First-principles data

NV⁻ center in 3C-SiC with one Sn and two Ge cap atoms under (+0.8, −0.4, +0.2)% strain | r²SCAN energies of spin-polarised determinants | zero-spin state above the triplet 0.14 eV
NV⁻ + Ge(side) in a diamond host with lattice strain (+2%, +2%, +2%) | r²SCAN with broken-symmetry determinants | zero-spin state above the triplet 0.17 eV